crystal, method, result
"WSi2 on Si(001), with segregated Sc", r2SCAN, interface energy 1.38 J/m^2
Al5C3N (0001) grown on Ge (100), r2SCAN+rVV10 with HSE06 band edges, ΔE_v (Al5C3N relative to Ge) -1.59 eV; ΔE_c (Al5C3N relative to Ge) 0.04 eV